Task: estimate the PBEsol result for the Sn solute atom at the (111) surface of Ir in #225 (Sn adsorbed at a threefold hcp site on the terrace, one every 8.1 Å along the step direction, unreconstructed (332) vicinal with 12.5 Å wide terraces and close-packed type-B steps (triangular microfacets)) (remark: converged only to about 0.04 eV).
Answer: ΔΦ relative to the clean surface -0.37 eV